According to r2SCAN, Sr5Si2Bi (I4/mcm) has an electronic density of states near the Fermi level (within about 0.4 eV) of 0.295 states/eV per atom.